Computed values

TlDy6S4 (space group C2/m, No. 12), (131) surface by r2SCAN -> adsorption energy of whole NH3 in r2SCAN -0.97 eV